First-principles data

silicon, boron interstitial, charge state -1 by DFT (r2SCAN) (remark: such values missed their lab check; one k-point can split like atoms by about 0.3 eV; the frozen core may make Si's shifts 10 to 20% too large) -> initial-state chemical shift of the silicon 2p binding energy for one atom 1.0 Å from the centre of the defect, referenced to the perfect lattice -0.31 eV, initial-state Si 2p BE shift vs. pristine bulk (one atom at 2.1 Å from the defect center, lower-valued of 2 distinct environments there) -0.17 eV, Si 2p BE(defective) − BE(pristine), initial state only, single atom, higher-valued of 2 kinds of site at 2.1 Å from the defect centre -0.04 eV, initial-state Si 2p BE shift vs. pristine bulk (one atom at 2.8 Å from the defect center, lower-valued of 2 distinct environments there) -0.62 eV, Si 2p BE(defective) − BE(pristine), initial state only, single atom, higher-valued of 2 kinds of site at 2.8 Å from the defect centre -0.43 eV, initial-state Si 2p BE shift vs. pristine bulk (one atom at 3.2 Å from the defect center, lower-valued of 2 distinct environments there) -0.11 eV
gas-phase negative ion formation via e⁻ + SnH₃Br → SnH₃ + Br⁻ by B2GP-PLYP-D3(BJ)//ωB97X-D3(BJ) (remark: not checked against measurements) -> minimum energy thermochemically required for the reaction at 0 K 0.17 eV
low-density non-crystalline InGaZnO₄ (mass density 5.53 g/cm³), Ga atom (bonded to 4 O at 1.81 to 1.89 Å), defect-free, melt-quenched sample 6 by HSE06 on r²SCAN geometries (remark: such values missed their lab check; a learned potential made the glass) -> ⁷¹Ga NMR quadrupolar coupling parameter C_Q 13.7 MHz
the reaction Cu(cyclo[CCHCHCHCH])* → Cu* + cyclo[CCHCHCHCH]* on Al-terminated θ-CuAl2(001) by harmonic transition-state theory on RPBE//rev-vdW-DF2 (remark: the surface itself rearranges; the saddle has no imaginary mode on a rigid slab) -> log₁₀(k_−1/s⁻¹), reverse step, per site with θ = 1 for each reacting adsorbate, T = 300 °C 10.6
BCl₂ on α-cristobalite SiO₂(101) with 4.9 single silanols per nm², coverage 0.61 per nm², reacted: split into BOHCl (with OH from the surface, unbound) and Cl (on Si), 1 B-Cl bond opened by rev-vdW-DF2//r²SCAN+rVV10 (remark: the same calculation in r2SCAN+rVV10 missed its lab check; other products may be lower) -> adsorption energy of the reacted state relative to the gas-phase molecule (negative if exothermic) -0.83 eV
the gas-phase reaction Zr(OiPr)4 → Zr(OiPr)3 + OiPr by PBE0-D3(BJ) -> reactant Zr-O distance to the leaving group 1.928 Å, summed Wiberg-Mayer bond order to the departing ligand 0.95, k_rel (relaxed force constant) of the bond undergoing dissociation 363 N/m, atoms-in-molecules (AIM) charge on the leaving ligand in the reactant -0.66 e, electronic dissociation energy to frozen fragments 503 kJ mol⁻¹
the reaction Mo(NH3)(CO)2* → Mo(CO)2* + NH3* on Mo/N-terminated β-Mo2N(001) by r²SCAN+rVV10//rev-vdW-DF2 (remark: the same calculation in rev-vdW-DF2 missed its lab check; the surface itself rearranges) -> transition-state energy relative to the adsorbed reactant 1.39 eV
surface reaction Si₂H₆_ads → SiH₃SiH₂_ads + H_ads on Mo(110) with 5.3 × 10¹⁴ cm⁻² of preadsorbed Cl, surface cell area 1.12 nm² by RPBE//rev-vdW-DF2 (remark: not checked against measurements; an adsorbate has partly split; it may split as it lands; the layer rearranges into a higher form than its reference, and a lower one may exist; an adsorbed state may be short-lived) -> ΔrE for separately adsorbed species 0.17 eV
CHCCHCC on Al/Ni-terminated NiAl(110) by rev-vdW-DF2 -> shortest C–Ni bond length between adsorbate and surface 1.89 Å, shortest C–Al bond length between adsorbate and surface 2.04 Å, longest C–C bond in the adsorbed species 1.42 Å, d(C–H) in the adsorbate 1.10 Å
gaseous AlMe2(NMe2), name: (dimethylamido)dimethylaluminium by PBE0-D3(BJ)//ωB97X-D3(BJ) (remark: not checked against measurements; the ion is at best metastable) -> adiabatic electron affinity EA_ad -0.13 eV, vertical electron detachment energy of the anion 0.51 eV
free-standing (111) slab of polar orthorhombic (Pca21) HfO₂ with 5 cation layers, P ∥ c, 2 H₂O(ads) per face and 1 H⁺ transferred (+ face → − face) per 45 Å² cell by PBEsol on r²SCAN+rVV10 geometries (remark: not checked against measurements; sensitive to the arrangement of H) -> electron potential energy in vacuum outside the positive polar surface minus that outside the negative one -0.32 eV
gas-phase reaction GaMe2(OSiH3) → GaMe(OSiH3) + Me by a collision-limit estimate on ωB97M(2)//PBE0-D3(BJ) (remark: not checked against measurements) -> upper limit of log10 k∞ (k∞ in s⁻¹) at 200 °C -17.2, upper limit of log10 k∞ (k∞ in s⁻¹) at 300 °C -11.0, upper limit of log10 k∞ (k∞ in s⁻¹) at 400 °C -6.7
Si vacancy on the Si-terminated C49-TiSi₂(110) surface, surface reconstructed within the as-cleaved cell, lowest-energy structure found by RPBE (remark: the same calculation in r2SCAN missed its lab check on pure metals' adatoms; uses lower magnetic states in which it wasn't relaxed; this form of the face wouldn't be stable in equilibrium) -> barrier height for migration along the [001] direction 0.72 eV, diffusion barrier along [001] measured from the lowest-energy metastable state on the pathway 0.41 eV
amorphous TiO2 with 4.1 OH per nm², reaction O-H* + HfCp2Me2 → O-Hf(C5H5)2Me* + CH4 (HfCp2Me2 = bis(cyclopentadienyl)dimethylhafnium), 1.46 nm² cell, gas at 10 Pa by transition-state theory on r²SCAN+rVV10 (remark: this method missed its lab check on sticking probabilities; one patch of a glass that a learned potential made) -> lg(r_net / s⁻¹) per site, competing pathways excluded, T = 150 °C 4.1, lg(r_net / s⁻¹) per site, competing pathways excluded, T = 250 °C 4.0, lg(r_net / s⁻¹) per site, competing pathways excluded, T = 350 °C 3.5, lg(r_net / s⁻¹) per site, competing pathways excluded, T = 450 °C 2.8
SrAu₅ [P6/mmm], (10-10) single crystal, in-plane transport perpendicular to [0001], fully diffuse surface scattering (p = 0) by r²SCAN + a Boltzmann size-effect model (remark: not checked against measurements; its bulk resistivity comes from a calculation that missed its lab check) -> resistivity of a 5 nm wide square wire at 295 K 54.1 μΩ·cm, resistivity of a 10 nm wide square wire at 295 K 38.8 μΩ·cm, resistivity of a 20 nm wide square wire at 295 K 30.7 μΩ·cm
C-substituted SiGe (F-43m, 3.12% C occupancy on the Si site, 7.3×10²⁰ cm⁻³), ordered alloy supercell, periodic charge-neutral doping, pristine r2SCAN lattice constants, SOC not included by TASK on r²SCAN geometries (remark: not checked against measurements) -> doped-to-undoped conduction band velocity ratio at the filling level for one electron per dopant, corrected for supercell band folding 0.85, conduction-band spectral weight after unfolding, at the energy one electron per impurity atom would reach 66 %, site-projected CB weight on C (at the filling level for 1 electron/dopant) 6.1 %, replaced-atom character of the undoped conduction band at the energy corresponding to a filling of one electron per dopant 1.5 %
a bilayer of GaSe-type In2SSe (Se-In-In-S from the bottom) on InSe sliding from AbbA BaaB to AbbA CbbC stacking, sites lettered from the bottom, anions in capitals, strained to a common lattice by DFT-LDA (remark: not checked against measurements) -> lattice constant a 3.913 Å, change in the potential step ΔV = V(vacuum above) − V(vacuum below) -0.7 mV, magnitude of ΔP_2D/2 on switching (out-of-plane dipole per unit area) 0.003 pC/m, sliding barrier (out of AbbA CbbC stacking) 21.02 meV per unit cell, sliding barrier per area (out of AbbA CbbC stacking) 1.585 meV/Å², sliding barrier (out of AbbA BaaB stacking) 16.92 meV per unit cell
initially bare Ru(0001), after adsorbing 23.8 F per nm², reaction F(g) → F(surface), 0.76 nm² cell by r²SCAN+rVV10 (remark: this method missed its lab check; a rebuilt layer, which a real surface needn't reach) -> ΔEr averaged over coverage from 0 to this value -3.59 eV
reaction Si₂H₆* + F* → SiH₃SiH₂* + HF* on Si-terminated tetragonal MoSi₂(112) by r²SCAN+rVV10//rev-vdW-DF2 (remark: the same calculation in rev-vdW-DF2 missed its lab check; a lower path, on which other bonds change too, may exist) -> barrier height from the separately adsorbed reactants 1.96 eV
porous low-k organosilicate glass (SiCOH) with two methyl groups per three Si atoms (simulated as Si₂₇C₁₈O₄₅H₅₄), reaction Si-O + HF → Si-F + H-O of one molecule with one Si-O bond, for a single site chosen for its low-energy product, bond length 1.63 Å, the Si under attack bound to 3 O and 1 C and the departing O to 2 Si at 138° to that bond by r²SCAN on r²SCAN+rVV10 geometries (remark: barely checked against measurements; the glass is a bond-switching model; probably about 0.2 eV too low, to judge by coupled cluster on molecules; the highest of 2 saddles) -> transition state energy ETS (referenced to the free gas and pristine glass) 0.92 eV, transition-state energy above the molecule's lowest state beside the bond 1.21 eV
the aqueous cleavage of the Si-H bond of Si(SiH3)(SnH3)(OH)-H (a cluster model of SiGeSn) by HF, 3 further explicit waters, etchant at 1 mol/L, associative path by PBE0-D3(BJ)/SMD//B3LYP-D4 (remark: this method missed its lab check) -> ΔG(separated reactants → reactant complex) at 25 °C 13.0 kJ mol⁻¹, relative Gibbs free energy of TS1 (Si-F bond forming and 2 H transfers, 25 °C, separated reactants set to zero) 58.2 kJ mol⁻¹, G(adduct intermediate) − G(separated reactants) at 25 °C 40.7 kJ mol⁻¹, relative Gibbs energy of TS2 (Si-H cleavage and H transfer, 25 °C, separated reactants = 0) 60.5 kJ mol⁻¹, Gibbs free energy change from the separated reactants to the product complex at 25 °C -61.1 kJ mol⁻¹
Rh(111) (clean surface), ordered monolayer of the thiol C18H38S (R-SH → RS* + ½ H2, R = octadecyl), 5.36 molecules/nm², 1 per cell by rev-vdW-DF2 (remark: not checked against measurements) -> monolayer formation energy per molecule from the uncoated substrate and the vapor (negative values favorable) -3.24 eV, area-normalized reaction energy with respect to the uncoated substrate and the vapor (negative values favorable) -17.4 eV/nm², work function of the surface without the monolayer 5.46 eV
reaction AlH(N(CH3)2)2* → Al(N(CH3)2)2* + H* on Al-terminated Al3Ti(110) by r²SCAN+rVV10//rev-vdW-DF2 (remark: the same calculation in rev-vdW-DF2 missed its lab check) -> transition-state energy relative to the adsorbed reactant 0.51 eV, transition-state energy referenced to the vapour-phase reactant -2.56 eV
gas-phase dissociative electron attachment e⁻ + SnMe2Cl2 → SnMeCl2⁻ + CH3 by ωB97M-V//ωB97X-D3(BJ) (remark: not checked against measurements) -> minimum energy thermochemically required for the reaction at 0 K -0.21 eV
amorphous Al₂O₃ surface with an OH density of 7.2 nm⁻², MoOF4 adsorbed on a full inhibitor layer of aniline (bound by aniline + OH* → C6H6N* + H2O; 4.5 per nm²), cell footprint 1.11 nm², gas pressure set to 10 Pa by transition-state theory on optB88-vdW//r²SCAN+rVV10 (remark: not checked against measurements; one patch of a glass that a learned potential made; the slab has a lower form; with estimated vibrations) -> log10(equilibrium coverage) of the molecularly adsorbed species at 400 °C, as a fraction of sites and with reactions neglected -8.8
hydroxylated monoclinic ZrO2(001), with 7.5 bridging OH per nm², reaction O-HfCl3* + H2O → O-HfCl2(OH)* + HCl (co-reactant's ligand exchange; following O-H* + HfCl4 → O-HfCl3* + HCl; the grafted Hf is bonded to two O and one OH of the surface), 1.07 nm² cell by rev-vdW-DF2//r²SCAN+rVV10 (remark: not checked against measurements) -> ΔE_ads before reaction (negative if bound) -1.11 eV
zirconium nitride [Fm-3m], diffusion of interstitial carbon, kick-out configuration with C in place of N at the energy minimum, taken at the highest saddle for 3D migration, with 4 N and 4 Zr around C by DFT (r2SCAN) -> d_min(C-N) 1.87 Å, d_min(C-Zr) 2.02 Å, distance between the C atom and the closest N site of the perfect lattice 1.68 Å, jump length of C 0.64 Å
W + Os system (two neutral atoms in free space), collision: head-on, energy: CM frame, electronic state: lowest found by scalar-relativistic r²SCAN (remark: not checked against measurements; lacks spin-orbit coupling, which matters here) -> distance of closest approach r0 at E = 1 eV 1.695 Å, distance of closest approach r0 at E = 3 eV 1.654 Å, distance of closest approach r0 at E = 10 eV 1.555 Å, distance of closest approach r0 at E = 30 eV 1.406 Å, distance of closest approach r0 at E = 100 eV 1.195 Å
amorphous In-Ga-Zn-O (In:Ga:Zn = 4:1:1), H atom (neighbours Zn at 1.73 Å (which has 4 O); nearest O at 2.21 and 2.54 Å) at interstitial H (charge 0; as H on metal; nearest metals Zn at 1.7 Å, In at 2.7 Å, In at 2.7 Å, In at 2.8 Å and In at 3.0 Å) by LAK on r²SCAN geometries (remark: a learned potential made the glass; this form is never the stable one in HSE06) -> spin-up minus spin-down s-electron count in the atomic PAW sphere 0.216 electrons
clean Ge(100)-p(2×2) surface with asymmetric dimers, B atom (in BCl2; bonded to 2 Cl, and to Ge of the surface) of reacted BCl3 (split into BCl2 (on Ge) and Cl (on Ge)), coverage = 0.78/nm2 by HSE06 ΔSCF on r²SCAN+rVV10 geometries (remark: not checked against measurements; other products may be lower; less sure, as electrons probably drifted into a level that the hole pulls down) -> B 1s binding energy shift relative to B bonded to 3 Cl in gas-phase BCl₃ -4.00 eV
EtCp adsorbed on Ni(111) by rev-vdW-DF2 -> shortest C–Ni bond length between adsorbate and surface 2.00 Å, longest C–C bond in the adsorbed species 1.54 Å
the reaction CH* → C* + H* on Ni/Si-terminated NiSi(111) by rev-vdW-DF2 (remark: not checked against measurements; the surface itself rearranges) -> ΔrE for separately adsorbed species 0.42 eV